Simulation summary

Calculations on monoclinic LaScIn2N4 [C2/m] with DFT (PBEsol) yield a lowest ω_opt(Γ) (< 0 if imaginary) of 98.27 cm^-1, a direction-averaged optical dielectric constant of 9.874 and a static refractive index n(0) averaged over directions of 3.142.